Calculated properties

Q: What does HISS give for an O monovacancy close to the am-SiO2/beta-Ga2O3(-201) heterointerface (0.4 Å into the amorphous SiO2 from interface 1, total charge 0, reaction: the O vacancy + H2 → 2 H on its cations) (remark: one path at one site in one model; not checked against measurements)?
A: The energy change from the isolated neutral site and gaseous H2 to the initial state is 0.35 eV, the energy at the top of the minimum-energy path relative to the unreacted neutral site and isolated H2 is 0.69 eV and the energy of the reaction-path end point relative to the neutral site and H2 at infinite separation is -2.65 eV.

Q: What does HISS give for an O vacancy near the interface of SiO2 on 4H-SiC(11-20) (3.2 Å into the amorphous SiO2 from interface 1, total charge 0, reaction: Si-Si + H2 → Si-H + H-Si) (remark: one path at one site in one model; may include a change elsewhere in the stack; not checked against measurements)?
A: The energy change from the isolated neutral site and gaseous H2 to the initial state is 0.07 eV, the energy at the top of the minimum-energy path relative to the unreacted neutral site and isolated H2 is 2.86 eV and the energy of the reaction-path end point relative to the neutral site and H2 at infinite separation is -0.28 eV.

Q: What does RPBE give for an O vacancy near the interface of SiO2 on the polar faces of GaN (1.2 Å into the amorphous SiO2 from interface 1, the Ga face, (0001), of GaN against SiO2, total charge 0, reaction: the O vacancy + H2 → 2 H on its cations) (remark: one path at one site in one model; not checked against measurements)?
A: The energy change from the isolated neutral site and gaseous H2 to the initial state is 0.19 eV and the energy of the reaction-path end point relative to the neutral site and H2 at infinite separation is -0.17 eV.

Task: estimate the HSE06+D3(BJ) result for an intact Al-O bond near the interface of a-Al2O3 on SnO(001) (0.4 Å into the amorphous Al2O3 from interface 1, total charge 0, reaction: Al-O + H2 → Al-H + H-O) (remark: one path at one site in one model; an end point may not be fully relaxed; may include a change elsewhere in the stack; not checked against measurements).
Answer: energy change from the isolated neutral site and gaseous H2 to the initial state 0.80 eV and energy at the top of the minimum-energy path relative to the unreacted neutral site and isolated H2 1.15 eV

Q: What does RPBE give for an O vacancy near the interface of amorphous HfO2 on amorphous SiO2 (model 2) (1.0 Å into the amorphous HfO2 from interface 1, total charge 0, reaction: the O vacancy + H2 → 2 H on its cations) (remark: one path at one site in one model; the H2 is bound to the site; the start is hardly a minimum; not checked against measurements)?
A: The energy change from the isolated neutral site and gaseous H2 to the initial state is 0.93 eV.

Task: estimate the r²SCAN result for an O vacancy near the interface of SiO2 on relaxed Si0.25Ge0.75(001) (5.4 Å into the amorphous SiO2 from interface 1, total charge 0, reaction: Si-Si + H2 → Si-H + H-Si) (remark: one path at one site in one model; may include a change elsewhere in the stack; not checked against measurements).
Answer: energy change from the isolated neutral site and gaseous H2 to the initial state 0.16 eV, energy at the top of the minimum-energy path relative to the unreacted neutral site and isolated H2 2.30 eV and energy of the reaction-path end point relative to the neutral site and H2 at infinite separation -0.91 eV

Task: estimate the HSE result for V_O near an interface of the Al-doped HfO2/SiO2/Si(001) stack (0.8 Å into the amorphous SiO2 from interface 2, the first interface of SiO2 with HfO2, total charge 0, reaction: Si-Si + H2 → Si-H + H-Si) (remark: one path at one site in one model; an end point may not be fully relaxed; may include a change elsewhere in the stack; not checked against measurements).
Answer: energy change from the isolated neutral site and gaseous H2 to the initial state 0.19 eV